r2SCAN meta-GGA gives LaSbO2Se (Cmcm) a field gradient Vzz (La) of 4.38 ×10²¹ V/m², a field gradient's asymmetry (La) of 0.29, a quadrupole coupling size (La) of 21.8 MHz, a highest NQR line (La) of 4.64 MHz, a field gradient Vzz (Sb) of -23.5 ×10²¹ V/m² and a field gradient's asymmetry (Sb) of 0.11.